First-principles data

- HfMo2WN2 [P4mm, #99]: PET-OMat-S (machine-learned potential) lowest optical phonon frequency at Γ (imaginary shown as negative) 103.0 cm^-1
- tetradymite-type Sb2SeTe2 [R-3m], -0.8% biaxial strain in the (0001) plane: PBE+D3(BJ) lowest optical phonon frequency at Γ (imaginary shown as negative) 49.54 cm^-1
- MgZnO2 [P3m1, #156], (0001)-plane biaxial strain: +1.5%: LDA lowest optical phonon frequency at Γ (imaginary shown as negative) 139.8 cm^-1, ε_∞ (isotropic average) 3.750
- MoO3-II [P2_1/m, #11], uniaxial strain ε = +1.6% along [010]: rVV10 lowest optical phonon frequency at Γ (imaginary shown as negative) 94.28 cm^-1
- Ti [P6/mmm], +3% biaxial strain in the (10-10) plane: PBE lowest optical phonon frequency at Γ (imaginary shown as negative) 117.6 cm^-1
- TlGaSSe [R3m, #160]: SevenNet-l3i5 (machine-learned potential) lowest optical phonon frequency at Γ (imaginary shown as negative) 39.02 cm^-1
- stannite Cu2CdSnSe4 [I-42m]: PET-OMAD-S (machine-learned potential) lowest optical phonon frequency at Γ (imaginary shown as negative) 46.15 cm^-1
- YScAl2N4 [P2/m, #10], (001)-plane biaxial strain: -1%: LDA lowest optical phonon frequency at Γ (imaginary shown as negative) 129.8 cm^-1